{"compound": "Ce₅Zr₂O₁₂", "space_group": "C2/m", "method": "r2SCAN+U", "5d-projected electron count per Ce site in the occupied bands": 1.2, "mean energy of the filled cerium 5d states measured from the Fermi level [eV]": -4.45, "4f-projected electron count per Ce site in the occupied bands": 1.1, "mean energy of the filled cerium 4f states measured from the Fermi level [eV]": -0.75, "4d-projected electron count per Zr site in the occupied bands": 1.8, "mean energy of the filled zirconium 4d states measured from the Fermi level [eV]": -5.33}
{"compound": "Ag₅BiS₄", "space_group": "Immm", "method": "r²SCAN", "4d-projected electron count per Ag site in the occupied bands": 9.8, "Ag 4d-band center vs. VBM (occupied states) [eV]": -3.78, "6s-projected electron count per Bi site in the occupied bands": 2.0, "Bi 6s-band center vs. VBM (occupied states) [eV]": -10.82, "6p-projected electron count per Bi site in the occupied bands": 2.1, "3p-projected electron count per S site in the occupied bands": 4.9}
{"compound": "NH₄AgMoS₄", "space_group": "I4̄", "method": "r2SCAN+rVV10", "1s-projected electron count per H site in the occupied bands": 0.4, "H 1s-band center vs. VBM (occupied states) [eV]": -9.21, "3p-projected electron count per S site in the occupied bands": 4.5, "S 3p-band center vs. VBM (occupied states) [eV]": -2.35}
{"compound": "hexagonal BaAl₂O₄", "space_group": "P6₃", "method": "r²SCAN", "5p-projected electron count per Ba site in the occupied bands": 5.9, "Ba 5p-band center vs. VBM (occupied states) [eV]": -10.31, "3p-projected electron count per Al site in the occupied bands": 0.7, "Al 3p-band center vs. VBM (occupied states) [eV]": -2.81, "2p-projected electron count per O site in the occupied bands": 5.3, "O 2p-band center vs. VBM (occupied states) [eV]": -1.78}
{"compound": "Tl₂MnCrF₆", "space_group": "I4/mmm", "method": "r2SCAN+U", "6s-projected electron count per Tl site in the occupied bands": 1.9, "Tl 6s-band center vs. VBM (occupied states) [eV]": -4.84, "6p-projected electron count per Tl site in the occupied bands": 0.5, "Tl 6p-band center vs. VBM (occupied states) [eV]": -5.93, "3d-projected electron count per Mn site in the occupied bands": 5.1, "Mn 3d-band center vs. VBM (occupied states) [eV]": -3.36}
{"compound": "La₂AuZn₁₆", "space_group": "R3m", "method": "r²SCAN", "3d-projected electron count per Zn site in the occupied bands": 10, "mean energy of the filled zinc 3d states measured from the Fermi level [eV]": -7.61}
{"compound": "Cs₅SbS₄F₂", "space_group": "Amm2", "method": "r2SCAN+rVV10", "3p-projected electron count per S site in the occupied bands": 4.9, "S 3p-band center vs. VBM (occupied states) [eV]": -0.95, "2p-projected electron count per F site in the occupied bands": 5.9, "F 2p-band center vs. VBM (occupied states) [eV]": -2.29}
{"compound": "Sr₇Hf(BO₃)₆", "space_group": "R3̄", "method": "r²SCAN", "5d-projected electron count per Hf site in the occupied bands": 1.8, "Hf 5d-band center vs. VBM (occupied states) [eV]": -4.06, "2p-projected electron count per B site in the occupied bands": 1.1, "B 2p-band center vs. VBM (occupied states) [eV]": -3.99, "2p-projected electron count per O site in the occupied bands": 5.1, "O 2p-band center vs. VBM (occupied states) [eV]": -2.35}